PET-OMat-S (machine-learned potential) predicts that Ti$_4$AuC$_2$As (#187) has a Voigt–Reuss–Hill shear modulus of 68.37 GPa, a modulus of elasticity (Hill average) of 179.2 GPa, an elastic modulus C$_{11}$ of 236.3 GPa, an elastic modulus C$_{12}$ of 102.5 GPa, an elastic modulus C$_{13}$ of 119.6 GPa and an elastic modulus C$_{33}$ of 266.3 GPa.
LDA gives ZrSSe (#31) a theoretical minimum vertical band gap of 0.491 eV.
r2SCAN+rVV10 gives Mn$_2$Cl$_2$BrI (#160) an average electron effective mass of 1.63 m_0.
PBEsol gives LiAgPb$_2$Te$_2$F$_2$ (#115) an a-axis length of 4.249 Å, a c-axis lattice parameter of 9.559 Å, a ρ of 7.914 g/cm^3 and a mean nearest-neighbour distance of 2.683 Å.